Computed values

HgZnCuBSe<sub>4</sub> (C2, No. 5); MACE-MPA-0 (machine-learned potential); volume 22 Å³/atom
ZnAuGe (F-43m, No. 216), Ag-for-Au substitution, 1/8 substitution; r2SCAN; density of states within about 0.4 eV of the Fermi level 0.269 states/eV per atom